Computed values

At the HSE06 level, orthorhombic ordered Sc$_{0.5}$In$_{0.5}$N (No. 31) shows a calculated minimum direct energy gap of 2.563 eV.
At the PET-MAD-S 1.6 (machine-learned potential) level, rhombohedral CsBaF$_{3}$ (No. 161) shows a lowest q = 0 optical phonon frequency ν$_{opt}$ (minus sign if imaginary) of 41.47 1/cm.
According to LDA+U, triclinic AgMnInTe$_{3}$ (No. 1) ((100) plane strained biaxially by +3%) has a maximum local spin moment of 4.466 μ_B.
At the HSE06 level, tetragonal Sc$_{2}$CuAuC (No. 123) (at a pressure of 4 GPa) shows a lowest q = 0 optical phonon frequency ν$_{opt}$ (minus sign if imaginary) of 70.36 1/cm.
At the r²SCAN level, chalcopyrite MgSiAs2 (I-42d) (+1.5% biaxial strain in the (001) plane) shows a volume per atom of 23.6 Å^3/atom.
At the GAM level, hexagonal niobium(II) sulfide (No. 194) (wurtzite input cell) shows a ρλ along the c-axis of 5.592 10⁻¹⁶ Ω m² and a total energy with respect to the NiAs structure type of 484.1 meV/atom.
At the PBEsol level, Na2AcYTe2S2 (P2/m) shows a θ$_{D}$ from elastic constants of 220.2 K.
At the r²SCAN+rVV10 level, rhombohedral Na$_{2}$BaSnCl$_{6}$ (No. 146) shows a calculated minimum direct energy gap of 3.929 eV.
According to HSE06, monoclinic Li$_{2}$B$_{2}$STe$_{2}$Se (No. 5) has a calculated minimum direct energy gap of 2.315 eV.
According to optB88-vdW, delafossite PdCoO$_{2}$ (No. 166) ((10-10) plane strained biaxially by +1.6%) has a volume per atom of 10.8 Å^3/atom.
According to LAK, orthorhombic MgSi (No. 62) has a N(E) within ~0.4 eV of E$_{F}$ of 0.236 states/eV per atom.
According to PBEsol+SOC, tetragonal BaMnGe (No. 129) ((100) plane strained biaxially by -3%) has a total magnetic moment per atom of 1.15 μB/atom.
At the r²SCAN level, tetragonal SrMgAg (No. 139) shows a ρ$_{ab}$ (phonon-limited, 300 K) of 11.72 uOhm cm, an e-ph resistivity at 300 K (I ∥ c) of 36.70 uOhm cm, an electron-phonon coupling strength λ of 0.316 and an electron MFP at 300 K of 10.86 nm.
At the PBEsol level, trigonal TaTi$_{3}$CN$_{3}$ (No. 156) (lattice parameters set to TaW$_{3}$CN$_{3}$ values) shows an average nearest-neighbor distance of 1.972 Å and an avg. NN distance at the Ti site (4 neighbors) of 1.993 Å.
According to PBEsol, tetragonal Pt$_{3}$Zn (No. 139) (lattice parameters set to Ir$_{3}$Zn values) has a ρ$_{ab}$ (phonon-limited, 300 K) of 24.21 uOhm cm, an e-ph resistivity at 300 K (I ∥ c) of 29.53 uOhm cm, an electron-phonon coupling strength λ of 0.471 and an electron MFP at 300 K of 4.306 nm.
At the PET-OMAD-S (machine-learned potential) level, antiperovskite Sr$_{3}$NBi shows a polycrystalline longitudinal sound velocity of 4.259 km s⁻¹, a shear sound speed (polycrystalline) of 2.704 km s⁻¹ and a θ$_{D}$ from elastic constants of 292.9 K.
At the PBEsol level, rock-salt titanium(III) nitride (applied [001]–[110] shear of +3.6%) shows a N(E) within ~0.2 eV of E$_{F}$ of 0.400 states/eV per atom, an average electron speed at the Fermi level of 7.267 10⁵ m/s, a directionally averaged bare plasma frequency of 7.910 eV, a (ρλ)_avg over directions of 5.926 10⁻¹⁶ Ω m², a strain energy of 6.632 meV/atom and a shear stress σ$_{s}$ of 6.166 GPa. Experimentally, unstrained TiN (Fm-3m) has a plasma energy of 7 eV.
At the PBEsol level, rhombohedral VMo$_{2}$CrO$_{6}$ (No. 146) (at a pressure of 6 GPa) shows a volume per atom of 9.4 Å^3/atom.
At the r²SCAN level, monoclinic ordered CdS$_{0.25}$Se$_{0.75}$ (No. 8) shows a length of lattice vector a of 15.85 Å, a unit cell dimension b of 4.296 Å, a c-axis lattice parameter of 7.437 Å, a mass per unit volume of 5.335 g/cm^3, an average nearest-neighbor distance of 2.603 Å and a cell angle beta (conventional cell) of 118.0 deg.
According to PBEsol+D3(BJ), trigonal MgLaCuP$_{2}$ (No. 156) ((11-20) plane strained biaxially by -2.4%) has a strain energy of 12.91 meV/atom and a half-trace of the in-plane stress tensor (compression negative) of -4.518 GPa.
At the vdW-DF3-opt2 level, tetragonal YPdAl$_{5}$ (No. 123) (lattice parameters set to YNiAl$_{5}$ values) shows a calculated energy band gap of 0.00 eV.
At the MS0 level, Al2Ga3N3O3 (Pmm2) shows an Al$_{5}$N$_{3}$O$_{3}$–Ga$_{5}$N$_{3}$O$_{3}$ mixing energy (Pmm2 endmembers as reference) of 21.67 meV/atom.
At the PBEsol level, rhombohedral NaHfS$_{2}$ (No. 166) shows a formation energy of -1.52 eV atom⁻¹.
At the r²SCAN+D3(BJ) level, V3S2 (I4/mmm) (at 3 GPa) shows a N(E) within ~0.2 eV of E$_{F}$ of 0.641 states/eV per atom.